DFT results

| Crystal | Space group | Case | Method | Remark | Result |
|---|---|---|---|---|---|
| CH2OH* on Ru(10-15) | - | - | rev-vdW-DF2 | - | shortest bond from adsorbate C to surface Ru 2.09 Å; shortest bond from adsorbate O to surface Ru 2.19 Å; C-H bond length within the adsorbate 1.10 Å; C-O bond length within the adsorbate 1.47 Å; O-H bond length within the adsorbate 0.99 Å |
| Ge–Si scission by HF2⁻(aq) in SiGe underneath its native oxide (cluster model: Ge(OSiH3)(SiH3)2-SiH3) | - | 3 additional explicit waters, etchant concentration 1 mol/L, direct mechanism with no adduct formation, alternative to the lowest-energy path located | r²SCAN-D4/SMD//B3LYP-D4 | this method missed its lab check; ωB97M-V's barriers for Ge and SiGe are far above those from measured etch rates | Gibbs energy barrier at 25 °C (largest rise from the reactants or any minimum reached first) 145.8 kJ/mol |
| the reaction Rh(MeCp)(chd)* + O* → Rh(chd)* + cyclo[C(CH3)(O)CHCHCHCH]* on Rh(111) | - | chd: 1,3-cyclohexadiene | RPBE//rev-vdW-DF2 | the path may rise further; only an estimate, as no saddle converged | activation barrier from the separately adsorbed reactants 0.47 eV |
| SrTiO3 perovskite | - | (001) film at +3% biaxial strain, space group Ima2 | r²SCAN+rVV10 | not checked against measurements | share of O in the valence band edge 0.97; share of Ti in the conduction band edge 0.91; share of O in the conduction band edge 0.06 |
| non-crystalline In-Ga oxide of metal composition In:Ga = 3:1 | - | O atom (neighbours Ga at 1.86 Å (which has 4 O), Ga at 1.90 Å (4 O), In at 2.14 Å (6 O)), quenched structure 1, no defects, broadening of 1 eV, energy axis shifted so the ZnO peak matches experiment | r²SCAN with half a core hole | such values missed their lab check; a learned potential made the glass | onset of the O K-edge absorption (where the cross-section reaches 0.25 Mb) 532.60 eV; centroid of the O K-edge absorption (over 528 to 548 eV) 538.84 eV; peak energy of the O K-edge absorption (1st of 2 peaks) 535.4 eV; peak energy of the O K-edge absorption (2nd of 2 peaks) 539.2 eV |
| the aqueous cleavage of the Si-Si bond of Si(SiH3)(OH)2-SiH3 (a cluster model of silicon) by acid hydrolysis with H3O⁺ | - | 3 further explicit waters, etchant at 1 mol/L, direct path with no adduct | ωB97M-V/SMD//B3LYP-D4 | this method missed its lab check; the change with temperature is unreliable; probably too high, as the hydronium must stay beside the bond | Gibbs energy barrier at 80 °C (largest rise from the reactants or any minimum reached first) 147.7 kJ/mol; log10 of the Eyring rate per bond in s⁻¹ (80 °C, 1 mol/L of etchant) -9.0; Gibbs energy barrier at 160 °C (largest rise from the reactants or any minimum reached first) 164.7 kJ/mol; log10 of the Eyring rate per bond in s⁻¹ (160 °C, 1 mol/L of etchant) -6.9 |
| a-SiC:H with 42 at.% H (modeled as Si40C44H60) | - | reaction Si-Si + H2 → Si-H + H-Si of one molecule with one Si-Si bond, at one 2.4 Å bond picked as typical, with the attacked Si bonded to 3 C and 1 Si, and the leaving Si to 1 H, 1 C and 2 Si at angles of 106°, 107° and 115° to the bond | PBE0-D3(BJ) on r²SCAN+rVV10 geometries | not checked against measurements; the glass is a bond-switching model | energy of the molecule beside the bond before it reacts (relative to the free gas and the empty glass) -0.14 eV |
| carbon | Fd-3m, No. 227 | interstitial gold | HSE06 | a lower state may be missing; not converged with the cell's size; spin-orbit coupling matters here, and is left out; less sure for a partly filled d or f shell; a charge may not be stable; the host's gap may be too narrow; the guest may have taken a host atom's site; this method missed its lab check | transition level above valence band (+1/0) 3.03 eV; transition level below conduction band (+1/0) 2.27 eV; transition level above valence band (0/-1) 3.11 eV; transition level below conduction band (0/-1) 2.18 eV |
| gaseous Ni(O2CH)⁻ | - | triplet, anion of: (formato)nickel | PBE0-D3(BJ)//ωB97X-D3(BJ) | the singlet is spin-contaminated, so the true gap is probably about twice this; a ground state's spin is unsure | electronic energy of the singlet relative to the triplet 0.10 eV |
| gaseous MoCl4(NCMe) | - | name: (acetonitrile)tetrachloromolybdenum | binary-encounter-Bethe (BEB) theory on Hartree-Fock orbitals with an ωB97M-V threshold | not checked against measurements; Hartree-Fock's electronic state may differ from DFT's | electron-impact ionization rate coefficient (Maxwellian electrons, kT = 2 eV) 5.6e-16 m³/s; electron-impact ionization rate coefficient (Maxwellian electrons, kT = 3 eV) 4.4e-15 m³/s; electron-impact ionization rate coefficient (Maxwellian electrons, kT = 5 eV) 2.9e-14 m³/s; electron-impact ionization rate coefficient (Maxwellian electrons, kT = 10 eV) 1.5e-13 m³/s |
| hexagonal lanthanum sesquioxide | - | zinc substitutional on lanthanum, M_tot = 0 μ_B at q = -1, M_tot = 1 μ_B at q = -2 | HISS | one charge is never the lowest (negative U); the host itself traps this carrier about as well; this method missed its lab check | transition level above valence band (-1/-2) 5.62 eV; transition level below conduction band (-1/-2) 0.27 eV |
| second intermediate in the aqueous cleavage of the Si-Si bond of Si(SiH3)2(OH)-SiH3 (a cluster model of silicon) by NH2O⁻ | - | 3 further explicit waters, etchant at 1 mol/L, associative path; at this point: with the bond broken and a new group on the center | B3LYP-D4/C-PCM | - | Si-Si distance (bond to the leaving group) 4.051 Å |
| reaction Mo(CH2CHCH2)Cp(CO)2* → Mo(CH2CHCH2)Cp(CO)* + CO* on Mo(110) precovered with 4.6 H per nm² | - | lateral cell area: 1.75 nm² | RPBE//rev-vdW-DF2 | - | energy of the transition state relative to the gas-phase reactant -1.90 eV; energy of the transition state less that on the clean surface, both relative to the gas 0.03 eV |
| dissociation of Al(acac)Cl2* into Al(acac)Cl* and Cl* on Al/Sc-terminated Al3Sc(111) | - | acac: acetylacetonate | harmonic transition-state theory on optB88-vdW//rev-vdW-DF2 | the same calculation in rev-vdW-DF2 missed its lab check on barriers | log10 of the forward rate constant in s⁻¹ (200 °C) 9.2; log10 of the forward rate constant in s⁻¹ (300 °C) 9.9; log10 of the forward rate constant in s⁻¹ (400 °C) 10.4; log10 of the backward rate constant in s⁻¹ (300 °C, per site at unit coverages) 11.5; log10 of the reaction probability per collision from the gas (300 °C) 0.0 |
| amorphous In-Ga-Zn-O (In:Ga:Zn = 1:2:1) | - | Zn atom (neighbours O at 1.92, 1.95 and 1.99 Å; H at 1.73 Å; nearest metal Zn at 2.98 Å; 1.73 Å from the defect) at an O vacancy holding one H (charge -1; as H on metal; the missing O was bonded to 1 In, 2 Ga and 1 Zn; nearest metals Zn at 1.8 Å, In at 2.2 Å, Ga at 2.4 Å, Ga at 3.1 Å and Zn at 3.4 Å) | LAK on r²SCAN geometries | such values missed their lab check; a learned potential made the glass; it may ionize in a larger cell; metals trap two of the electrons, and in HSE06 such forms are almost never as stable as charge +1 | quadrupole coupling C_Q of ⁶⁷Zn -18.2 MHz; field-gradient asymmetry η 0.57 |
| antipolar Pbca Hf0.5Zr0.5O2 with a cation-site Al fraction of 6.25% and O-site vacancy fractions of 1.56% compensating plus 1.56% uncompensated | - | fully relaxed, single Hf15Zr15Al2O62 SQS | r²SCAN+rVV10 | - | mean Bader charge of Al 2.59 e; mean Bader charge of Hf 2.73 e; mean Bader charge of Zr 2.60 e; mean Bader charge of O -1.37 e |